Computed values

At the LAK level, CaCu₉Cd₂ [P4/mbm, tetragonal] (structure optimized with r2SCAN) shows a product ρλ of resistivity and mean free path (constant mean free path, along a) of 10.6 ×10⁻¹⁶ Ω m², a product ρλ of resistivity and mean free path (constant mean free path, along c) of 13.1 ×10⁻¹⁶ Ω m² and a product ρλ of resistivity and mean free path (constant mean free path, from the conductivity's mean over directions) of 11.3 ×10⁻¹⁶ Ω m².
According to TASK, Ni2AuSn4 [R-3m] (remark: not checked against measurements) has a product ρλ of resistivity and mean free path (constant mean free path, along a) of 10.5 ×10⁻¹⁶ Ω m², a product ρλ of resistivity and mean free path (constant mean free path, along c) of 23.9 ×10⁻¹⁶ Ω m² and a product ρλ of resistivity and mean free path (constant mean free path, averaged over directions) of 12.9 ×10⁻¹⁶ Ω m².